a mean-field microkinetic model on rev-vdW-DF2 (worse than guessing on published processes) predicts that thermal atomic layer deposition of ruthenium on Ru(0001) with (ethylbenzene)(1,3-butadiene)ruthenium (EBBDRu) followed by CH₃CH₂I and then H₂ (doses: 10 Pa for 2 s then 100 Pa for 10 s then 100 Pa for 10 s, with 5 s purges, PhEt: ethylbenzene) (remark: this model missed its lab check; the precursor already loosens a ligand as it lands; the model has no sink for the precursor's carbon, so any that stays limits growth; self-limited growth, with solid C favoured; may be a numerical spike) has a net Ru growth per cycle (300 °C) of 0.18 atoms/nm².
a mean-field microkinetic model on rev-vdW-DF2 (worse than guessing on published processes) predicts that the [RuCl₂(CO)₃]2–purge–SiH₂I₂–purge sequence for thermal atomic layer deposition of RuSi on RuSi(110) (CsCl prototype, Ru/Si surface termination) (doses: 10 Pa for 2 s then 100 Pa for 10 s, with 5 s purges) (remark: this model missed its lab check; growth from the precursor alone may be false; the model has no sink for the precursor's carbon, so any that stays limits growth; some by-products' volatility is assumed; self-limited growth, off the film's composition; the amount may depend on the film's assumed reach) has a net Ru growth per cycle (200 °C) of 14 atoms/nm², a net Si growth per cycle (200 °C) of 20 atoms/nm², a net Ru growth per cycle (300 °C) of 16 atoms/nm² and a net Si growth per cycle (300 °C) of 24 atoms/nm².